Ti3In3Al2 (10-10) (P-62m, No. 189), 6.4 Å thin film | DFT-r2SCAN | density of states within about 0.2 eV of the Fermi energy 0.837 states/eV per atom
AlB2-type BaGa2 (P6/mmm), (11-20) surface, 4.4 Å film | DFT-r2SCAN | surface energy σ 0.7 J/m^2
ε1-Cu3Ge (Pmmn) | optB88-vdW | density of states within about 0.4 eV of the Fermi energy 0.255 states/eV per atom
TaCo8 (I4/mmm, No. 139) | HSEsol | density of states within about 0.2 eV of the Fermi energy 0.402 states/eV per atom | DOS spin polarization near E_F -2.66 % | largest atomic spin magnetic moment 1.926 μ_B
Ba2ZnAsSb (P2_1/m, No. 11) | DFT-HSE06 | computed maximum bandgap in the neighbourhood of the Fermi energy 0.918 eV | computed energy separation between the highest filled and lowest empty states 0.918 eV
BaCu2Si (R-3m, No. 166), Cu-site Li (LiCu), 1 of 16 replaced | DFT-r2SCAN | lattice constant a 4.183 Å | unit cell dimension c 16.89 Å | ⟨d⟩ from the doped site to its 6 NNs 2.497 Å | ΔV/V (per-atom volumes) 0.482 %
stannite CuZn2InS4 (100) (I-42m, No. 121), 8.1 Å thin film | DFT (LDA) | computed bandgap energy 1.3 eV
A15 Nb3Te, Nb-site Li (LiNb), doped with 16.7% lithium | WC | density of states within about 0.4 eV of the Fermi energy 0.696 states/eV per atom
Ta3Nb4 (110) (I4/mmm, No. 139), 4.6 Å thin film | r2SCAN+SOC (remark: doubtful) | density of states within about 0.2 eV of the Fermi energy 1.331 states/eV per atom
Mn3Fe4 (C2/m, No. 12) | DFT-PBEsol | density of states within about 0.2 eV of the Fermi energy 1.313 states/eV per atom | DOS spin polarization near E_F 46.97 % | largest atomic spin magnetic moment 2.084 μ_B
MgPd4In3 (I4/mmm, No. 139) | DFT-r2SCAN | lattice constant a 4.611 Å | unit cell dimension c 12.81 Å
Pt2SnBi (11-20) (P-6m2, No. 187), 6.4 Å thin film | AM05 | workfunction 4.2 eV
BaZrO3 (barium zirconium oxide) (I4/mcm, No. 140), O-site C (CO) (6-fold site), doped with 16.7% carbon | DFT-r2SCAN | net spin magnetization integrated over the cell 2 μ_B
SrPt2CuSi2 (10-10) (P-3m1, No. 164), 14.4 Å thin film | r2SCAN+SOC | workfunction 4.4 eV
Co3AgCu2 (11-20) (P3m1, No. 156), 5.1 Å thin film | DFT-HSE06 (remark: doubtful: the run may have ended in a false, metastable or unconverged electronic or spin state) | workfunction 4.2 eV
cinnabar-type mercury(II) telluride, Hg-site Ca (CaHg), 1 of 12 replaced | DFT-r2SCAN | lattice constant a 4.682 Å | unit cell dimension c 10.57 Å | ⟨d⟩ from the doped site to its 2 NNs 3.083 Å | ΔV/V (per-atom volumes) 0.455 %
Ba2Pt3Ga (Pmm2, No. 25), neutral Pt vacancy (VPt) (next to 3 Pt), 24 atoms/cell | DFT-r2SCAN | density of states within about 0.4 eV of the Fermi energy 0.430 states/eV per atom
Cd8S6SeTe (R3m, No. 160), neutral Cd vacancy (VCd) (site 7 of 8), 48-atom supercell, elemental reference states | DFT-HSE06 (remark: doubtful: it includes the strain energy of another functional's geometry) | defect formation energy 4.7 eV
Hf3Pd4Bi2Sb2 (Fmm2, No. 42), neutral Pd vacancy (VPd), 33 atoms/cell | WC | computed energy separation between the highest filled and lowest empty states 0.000 eV
Rh5Ni, slab model of the (110) surface, ~8 Å thick ({100} of the parent cubic lattice), outermost Ni replaced by Pd | DFT-PBEsol | workfunction 5.2 eV
NaSrAs (F-43m), (110) surface, 15.1 Å film | SOGGA | electron affinity 2.7 eV
Sr2ZnO3 (001) (C2/c, No. 15), 5.9 Å thin film | r2SCAN+D3(BJ)-ATM | electron affinity 2.2 eV
Sc2Pt5Zn (Pbam), (100) surface, 8.3 Å film | WC | workfunction 3.8 eV
Ag2Te2O7 (Imma), Nb substituting for Te (site 2 of 2), 1 in 8 | DFT-PBEsol | substitution energy -6.2 eV
BeCd4Se4S (I-4, No. 82) | DFT-r2SCAN | bulk modulus B_0 58 GPa
SrRuSb2 (100) (P4/nmm, No. 129), 8.7 Å thin film | DFT-PBEsol | surface energy σ 1.0 J/m^2
Hf2TiTe6 (C2/m), sheet, 1 layer | DFT-r2SCAN (remark: doubtful: it includes the strain energy of another functional's geometry) | formation enthalpy -0.9 eV/atom
Zr6RuTe2 (P31m, No. 157), neutral Ru on the Zr site (RuZr) (14-fold site), 27-atom supercell, elemental reference states | DFT-HSE06 (remark: doubtful: it includes the strain energy of another functional's geometry) | defect formation energy 1.6 eV
PtNi2Cu3 (Cm, No. 8) | DFT-r2SCAN | bulk modulus B_0 200 GPa
Hg8Se3STe4 (C2, No. 5) | optPBE-vdW | mixing energy relative to Hg2SeTe and Hg2STe in the I-42d structure 0.878 meV atom⁻¹
Pb3TeO4I2 (Amm2), (010) surface, 8.6 Å film | r2SCAN+rVV10 | computed bandgap energy 1.4 eV
Ti3B4 (C2/m), Al substituting for B (3-fold site), 1 in 20 | DFT-r2SCAN | density of states within about 0.4 eV of the Fermi energy 0.361 states/eV per atom